DFT results

When monoclinic C3H4EuN4O3 [P2_1/c, No. 14] is calculated with r²SCAN+rVV10, the in-plane conduction-band effective mass is 0.89 m_0, the electron density-of-states effective mass is 0.52 m_0, the NC (300 K) is 9.3e+18 cm⁻³, the energy separation to the next conduction band of the same spin is 0.50 eV, the absolute energy difference between the majority- and minority-spin conduction band edges is 0.09 eV and the hole density-of-states effective mass is 23 m_0.